Calculated properties

According to r²SCAN, Ti substituting for Ir at the Σ3 (111)[11̄0] symmetric tilt grain boundary in IrAl with the CsCl structure (lowest-energy site, one solute atom per 0.62 nm²) has a nearest Al neighbour distance from the Ti solute of 2.65 Å, a nearest Ir neighbour distance from the Ti solute of 2.67 Å, a q_Bader of the Ti solute of 1.34 e, a magnetic moment of the Ti solute (Hirshfeld) of 0.00 μ_B and a Voronoi atomic volume of segregated Ti of 14.5 Å^3.